Computed values

Q: What does RPBE//rev-vdW-DF2 give for atomic Si adsorbed on Si-terminated CoSi2(111) (remark: the same calculation in rev-vdW-DF2 missed its lab check)?
A: The E_f (vs. SiH4(g), H2(g)) is -0.16 eV.

Q: What does r²SCAN+rVV10 give for BMe3 adsorbed on amorphous HfO2 with 6.7 OH per nm² (coverage 0.84 per nm², intact) (remark: not checked against measurements; one small patch, and a learned potential made the glass)?
A: The adsorption energy, negative when adsorption is favourable is -0.82 eV.

Q: What does r²SCAN+rVV10 give for an MFM capacitor at V = 0 (film: Pca21 Hf0.5Zr0.5O2 (001), both electrodes: TiN (111) with Ti termination) (8 cation planes thick, ordered alloy, rock-salt TiN strained to fit the film, abrupt single-domain model, polarization counted from cubic fluorite, with 1/2 O added for each outermost cation at its top interface, polarized away from the top interface, planes counted from the interface that the polarization points away from) (remark: not checked against measurements; the film became distorted at an interface)?
A: The local density of states at the Fermi energy in cation plane 1 is 0.11 per eV per cation, the local density of states at the Fermi energy in cation plane 2 is 0.012 per eV per cation, the local density of states at the Fermi energy in cation plane 3 is 0.0013 per eV per cation, the local density of states at the Fermi energy in cation plane 4 is 0.00041 per eV per cation, the local density of states at the Fermi energy in cation plane 5 is 0.0019 per eV per cation and the local density of states at the Fermi energy in cation plane 6 is 0.020 per eV per cation.

Task: estimate the r²SCAN + transition-state theory with a kT/h prefactor result for a normal Si-O bond near the amorphous SiO2/amorphous InGaZnO4 interface (model 2) (0.8 Å into the amorphous SiO2 from interface 2, total charge 0, reaction: Si-O + H2O → Si-OH + H-O) (remark: one path at one site in one model; an end point may not be fully relaxed; more than one step, with one saddle converged; not checked against measurements).
Answer: decadic logarithm of the forward rate constant in 1/s, corrected for zero-point energy, at 125 °C -0.7 and decadic logarithm of the forward rate constant in 1/s, corrected for zero-point energy, at 400 °C 5.1